RPBE predicts that TbRhBi [P63mc] (compare: structure) (remark: 4f levels left out) has a volume in RPBE of 24.03 Å³ per atom and a formation energy in RPBE of -0.671 eV per atom. RPBE predicts that IrBe2 [Cmcm] (compare: elements) has a volume in RPBE of 10.35 Å³ per atom and a formation energy in RPBE of -0.578 eV per atom.